Compound & Symmetry & Case & Method & Remark & Result \\
\hline
orthorhombic Ba$_{2}$Bi$_{2}$O$_{5}$ & Ima2 & -4.5% equibiaxial strain in (001) & DFT-HSE06 & doubtful: two programs disagree under PBEsol & longest Bi bond length in the first coordination shell 2.671 angstrom \\
monoclinic BiO$_{2}$ & C2/c & -1.5% equibiaxial strain in (100) & DFT-HSE06 & - & longest Bi bond length in the first coordination shell 2.304 angstrom; lattice strain Δd/d$_{0}$ of the (100) planes 0.483 % \\